Simulation summary

crystal & symmetry & case & theory & remark & energy measured from that of the Cmcm ordering with an unlike-pair fraction of 56% [meV/atom] \\
\hline
orthorhombic Ti$_{3}$Ag$_{3}$Au & No. 63 & Cmcm order with 44% unlike pairs & DFT (r2SCAN) & doubtful: it includes the strain energy of another functional's geometry & -7.548 \\